Simulation summary

rhombohedral ordered In0.5Ga0.5N(11-20) surface (R3m, No. 160), 6.8 Å film
functional: DFT-PBE
mean distance to the closest neighbouring atom: 1.963 Å
distance between the top and bottom atomic planes of the slab: 5.466 Å
shortest interatomic distance: 1.876 Å